| crystal | case | method | remark | change in potential energy ΔU at t = 320.7 fs [eV] | change in potential energy ΔU at t = 360.9 fs [eV] |
|---|---|---|---|---|---|
| clean Cu(111) dosed with 9.1 Cl atoms per nm² | one impact of a neutral 15 eV Ar atom, along the surface normal, aiming point 0.1 Å from the uppermost Cu atom, trajectory missing Cl 1.6 Å above the top by 1.83 Å and Cl 1.6 Å above the top by 1.97 Å, 0 K slab, depth d > 0 below the host's highest atom, d < 0 above it | r2SCAN molecular dynamics | one trajectory, not a mean | 3.14 | 3.95 |